## m-HfO2, tin-on-hafnium substitution (Sn_Hf), net magnetization 0 μB (q = 0), 1 μB (q = -1)
DD-r²SCAN results
remark: one charge is never the lowest (negative U)
ε(0/−) − Ev: 5.36 eV
Ec − ε(0/−): 1.22 eV

## h-BN, magnesium-on-boron substitution (Mg_B)
HSE06 results
remark: the host's gap may be too narrow; not checked against measurements
ε(+/0) − Ev: 1.07 eV
Ec − ε(+/0): 4.44 eV
ε(0/−) − Ev: 2.00 eV
Ec − ε(0/−): 3.51 eV

## 2H-WSe2, potassium interstitial defect (K_i)
r²SCAN+rVV10 with HSE06 band edges + a hydrogenic model with r²SCAN's band mass results
remark: a lower state may be missing
ε(+/0) − Ev: 1.45 eV
Ec − ε(+/0): 0.06 eV

## beta-Si3N4, hydrogen interstitial defect (H_i), net magnetization 1 μB (q = 0), 0 μB (q = -1), metastable geometry for q = 0
HSE06 results
remark: one charge is never the lowest (negative U)
ε(0/−) − Ev: 1.94 eV
Ec − ε(0/−): 3.83 eV

## diamond cubic Si, hydrogen–carbon complex (H_i–C_Si), net magnetization 0 μB (q = +1), 1 μB (q = 0)
r²SCAN results
remark: one charge would lose its carrier to a band; this method missed its lab check
ε(+/0) − Ev: -0.01 eV
Ec − ε(+/0): 0.79 eV

## wurtzite GaN, vacancy–silicon complex (Vac_N–Si_Ga), net magnetization 1 μB (q = +1), 0 μB (q = 0)
HSE06 results
remark: the pair isn't bound at some charges
ε(+/0) − Ev: 2.81 eV
Ec − ε(+/0): 0.41 eV

## 4H-SiC (space group P63mc), nickel-on-carbon substitution (Ni_C), lattice site of multiplicity 2 and Wyckoff letter a, bonded to 4 Si, bond lengths averaging 1.89 Å
G₀W₀@r²SCAN + r²SCAN relaxation energies results
remark: less sure for a partly filled d or f shell; the host's gap may be too narrow; not converged with the cell's size; not checked against measurements
ε(2+/+) − Ev: 1.60 eV
ε(+/0) − Ev: 2.09 eV
ε(0/−) − Ev: 2.87 eV

## ordered Hf0.5Zr0.5O2 (space group P21), zinc-on-hafnium substitution (Zn_Hf), chemically ordered alloy
r²SCAN with HSE06 band edges results
remark: the host's gap may be too narrow; the carriers probably lie mostly on the host's atoms
ε(0/2−) − Ev: 1.25 eV
Ec − ε(0/2−): 4.45 eV

## HfSiO4 (space group I41/amd), Ti on Si's site
HSE06 results
remark: less sure for a partly filled d or f shell; a charge may not be stable; the carriers may be the host's own; the host's gap may be too narrow; this method missed its lab check
ε(2+/0) − Ev: 0.12 eV
Ec − ε(2+/0): 7.10 eV
ε(−/2−) − Ev: 7.07 eV
Ec − ε(−/2−): 0.15 eV

## β-Ga2O3 (space group C2/m), gold-on-gallium substitution (Au_Ga), lowest formation energy configuration for each q
HSE06 results
remark: not checked against measurements
ε(2+/+) − Ev: 1.39 eV
pressure coefficient of ε(+2/+1) − EV: 10 meV/GPa
pressure coefficient of EC − ε(+2/+1): 36 meV/GPa

## B3 AlAs, Bi on Al's site
r²SCAN with HSE06 band edges results
remark: spin-orbit coupling matters here, and is left out
ε(2+/+) − Ev: 0.47 eV
Ec − ε(2+/+): 1.62 eV
ε(+/0) − Ev: 1.07 eV
Ec − ε(+/0): 1.02 eV

## Hf adsorbed on free-standing single-layer 2H-WS2
rev-vdW-DF2 results
remark: the same atoms are lower as another defect; such values missed their lab check
ε(+/0) − Ev: 1.07 eV
Ec − ε(+/0): 0.79 eV
absolute (+1/0) transition level (vacuum level = 0): -4.86 eV
ε(0/−) − Ev: 1.93 eV
Ec − ε(0/−): -0.06 eV
absolute (0/-1) transition level (vacuum level = 0): -4.00 eV

## alpha-Al2O3, phosphorus interstitial defect (P_i)
HSE06 results
remark: a lower state may be missing; not converged with the cell's size; an unsure finite-size correction; the host's gap may be too narrow; this method missed its lab check
ε(5+/4+) − Ev: 1.61 eV
Ec − ε(5+/4+): 6.50 eV

## 2H-MoSe2 (space group P63/mmc), Cl on Se's site
HSE06 results
remark: not converged with the cell's size; this method missed its lab check
ε(+/0) − Ev: 0.92 eV
Ec − ε(+/0): 0.49 eV

## α-quartz SiO2 (space group P3221), F on O's site next to F on O's site, in its lowest form at each charge
HSE06 results
remark: the pair may not be bound; its two charges lie on unlike sites or axes; not checked against measurements
ε(0/2−) − Ev: 7.15 eV

## Zr-site Cr in free-standing 1T-ZrS2 single layer
r²SCAN+rVV10 + spin-orbit coupling results
remark: a shallow level, mostly set by the cell's size; depends on the cell's size; one charge is never the lowest in HSE06 (negative U); such values missed their lab check
ε(0/−) − Ev: 0.19 eV
Ec − ε(0/−): 1.30 eV
absolute (0/-1) transition level (vacuum level = 0): -6.56 eV